1. aqueous [In(C3H5O3)(H2O)4]²⁺ ion, octahedral, singlet, ligand bound by 1 alcohol OH and 1 carboxyl O, protonated at coordinated alcohol O; ligand, in any protonation state: L-lactate: B3LYP-D4/C-PCM with 12 explicit outer waters mean bond length from In to the ligand's carboxyl O 2.168 Å, mean bond length from In to the ligand's alcohol OH 2.207 Å, mean bond length from In to water 2.192 Å, number of hydrogen bonds donated to the outer waters 9, number of hydrogen bonds accepted from the outer waters 2
2. aqueous [In(C4H5O6)(H2O)5]²⁺, octahedral, singlet, ligand bound by 1 carboxyl O, protonated at alcohol O ×2 and carboxyl O; ligand, in any protonation state: L-tartrate: B3LYP-D4/C-PCM with 12 explicit outer waters mean bond length from In to the ligand's carboxyl O 2.178 Å, mean bond length from In to water 2.200 Å, number of hydrogen bonds donated to the outer waters 9, number of hydrogen bonds accepted from the outer waters 5